Simulation summary

Ca3In2As4 [Pnnm, #58], at 300 kelvin by r²SCAN+rVV10 => median group speed of heat-carrying modes in the direction of best heat conduction 1.9 km s⁻¹, κ-weighted median phonon lifetime for transport along the most conductive direction 7.9 ps
gallium(II) sulfide [R3m, #160], at 300 kelvin by r²SCAN+rVV10 => median group speed of heat-carrying modes in the direction of poorest heat conduction 1.5 km s⁻¹, median heat-carrier lifetime in the least thermally conductive direction 74 ps
FeRh2Se4 [C2/m, #12], at 600 kelvin by DFT-r2SCAN => median group speed of heat-carrying modes in the direction of poorest heat conduction 1.2 km s⁻¹, median heat-carrier lifetime in the least thermally conductive direction 3.3 ps
In3AsSe3 [Cm, #8], at 300 kelvin by r²SCAN+rVV10 => median group speed of heat-carrying modes in the direction of poorest heat conduction 0.99 km s⁻¹, median heat-carrier lifetime in the least thermally conductive direction 20 ps
AlCrSe3 [Pnma, #62], at 300 kelvin by DFT-r2SCAN => median group speed of heat-carrying modes in the direction of poorest heat conduction 1.7 km s⁻¹, median heat-carrier lifetime in the least thermally conductive direction 99 ps
Mn3PSe8 [R-3m, #166], at 300 kelvin by r²SCAN+rVV10 => median group speed of heat-carrying modes in the direction of poorest heat conduction 1.3 km s⁻¹, median heat-carrier lifetime in the least thermally conductive direction 66 ps
tetradymite (Bi14Te13S8), at 300 kelvin by r²SCAN+rVV10 => median group speed of heat-carrying modes in the direction of best heat conduction 1.4 km s⁻¹, κ-weighted median phonon lifetime for transport along the most conductive direction 34 ps
KGdTe4 [P4/nbm], at 600 K by r²SCAN+rVV10 => median group speed of heat-carrying modes in the direction of best heat conduction 1.5 km s⁻¹, κ-weighted median phonon lifetime for transport along the most conductive direction 4.5 ps
copper tungstate [P-1, #2], at 600 kelvin by DFT-r2SCAN => median group speed of heat-carrying modes in the direction of best heat conduction 2.1 km s⁻¹, κ-weighted median phonon lifetime for transport along the most conductive direction 6.1 ps
BiTeI [P3m1], at 300 K by r²SCAN+rVV10 => median group speed of heat-carrying modes in the direction of poorest heat conduction 0.80 km s⁻¹, median heat-carrier lifetime in the least thermally conductive direction 37 ps
InMoO4 [C2/c], at 300 K by r²SCAN+U => median group speed of heat-carrying modes in the direction of poorest heat conduction 1.8 km s⁻¹, median heat-carrier lifetime in the least thermally conductive direction 5.2 ps
SrCaGaGeN [P21/m, #11], at 300 kelvin by DFT-r2SCAN => median group speed of heat-carrying modes in the direction of poorest heat conduction 1.9 km s⁻¹, median heat-carrier lifetime in the least thermally conductive direction 17 ps
SrAu2P4 [Fddd, #70], at 300 kelvin by DFT-r2SCAN => median group speed of heat-carrying modes in the direction of poorest heat conduction 1.3 km s⁻¹, median heat-carrier lifetime in the least thermally conductive direction 22 ps
copper(III) oxide [Fdd2, #43], at 300 kelvin by DFT-r2SCAN => median group speed of heat-carrying modes in the direction of poorest heat conduction 2.0 km s⁻¹, median heat-carrier lifetime in the least thermally conductive direction 23 ps
ordered W0.25Mo0.75Te0.5Se0.5S [P3m1, #156], at 300 kelvin by r²SCAN+rVV10 => median group speed of heat-carrying modes in the direction of best heat conduction 2.4 km s⁻¹, κ-weighted median phonon lifetime for transport along the most conductive direction 39 ps
BiSbTe2S [R3m, #160], at 300 kelvin by r²SCAN+rVV10 => median group speed of heat-carrying modes in the direction of poorest heat conduction 1.0 km s⁻¹, median heat-carrier lifetime in the least thermally conductive direction 64 ps